Calculated properties

Formula  Symmetry  Theory  Remark  Result
MgZn4S2Se3  R3m  SG4  -  hole effective mass (harmonic mean over directions) 0.326 m0
ZrAuZn4  P6/mmm  DFT-PBEsol  without LO-TO splitting  highest-frequency Γ mode without LO–TO splitting 228 1/cm
La4C4S3O  Cm  DFT-r2SCAN  -  computed band-gap energy 2.28 eV
BAl4As4Sb  Imm2  HSE12  -  computed band-gap energy 1.33 eV